DFT results

In3Ga2P2Sb3 [R3m], -0.5% [0001] uniaxial strain / DFT (r2SCAN) / energy relative to the unstrained cell 0.219 meV/atom / uniaxial stress, positive in tension -0.487 GPa
Ga2AlP3 [I-4m2], +0.75% biaxial strain in the (001) plane / DFT (r2SCAN) / volume 20.5 Å³/atom
W3Ru [Immm] / hybrid DFT (HSE06) / lowest optical phonon at the zone centre (negative if imaginary) 108.2 cm⁻¹
Ga3In2As4Sb [Cm] / DFT (LDA) (remark: doubtful: it includes the strain energy of another functional's geometry) / formation energy -0.21 eV/atom